DFT results

Mo5Ta3 (Im-3m), neutral tantalum on the molybdenum site (Ta_{Mo}) (next to 8 Mo), in the molybdenum-rich limit, using a cell of 32 atoms
functional: DFT (PBEsol)
formation energy E_f: 0.0 eV

ordered NbW0.5Mo0.5 (P4/mmm), neutral molybdenum on the niobium site (Mo_{Nb}), relative to the pure elements, supercell of 32 atoms
functional: DFT (PBEsol)
formation energy E_f: 0.0 eV